First-principles data

We ran RPBE on cubic ScNi [Pm-3m, No. 221] (remark: not checked against measurements) and found that its ρλ at constant λ is 7.46 ×10⁻¹⁶ Ω m².
When CaPt5 [P6/mmm] is calculated with DFT (r2SCAN) (remark: not checked against measurements), the a-axis ρ₀λ figure of merit in the constant-mean-free-path approximation is 14.3 ×10⁻¹⁶ Ω m², the ρ₀λ product along c (constant mean free path approximation) is 8.53 ×10⁻¹⁶ Ω m² and the directionally averaged resistivity–mean free path product, constant-λ approximation is 11.7 ×10⁻¹⁶ Ω m².
We ran DFT (r2SCAN) on hexagonal ZrBe5 [P6/mmm, No. 191] (r2SCAN structure) and found that its a-axis ρ₀λ figure of merit in the constant-mean-free-path approximation is 19.1 ×10⁻¹⁶ Ω m², its ρ₀λ product along c (constant mean free path approximation) is 20.3 ×10⁻¹⁶ Ω m² and its ρ×λ figure of merit (constant mean free path, from the isotropic average of the conductivity tensor) is 19.5 ×10⁻¹⁶ Ω m².
We ran hybrid DFT (HSE06) on CsCl-type IrGa [Pm-3m] (r2SCAN structure) and found that its ρλ at constant λ is 20.9 ×10⁻¹⁶ Ω m².